[DFT (LDA)] CsKGe2I6 [R3m, no. 160] (remark: doubtful: the cell and its end members may not have kept one structure): alloy formation enthalpy from the R3m parent compounds CsGeI3 and KGeI3 = 0.844 meV per atom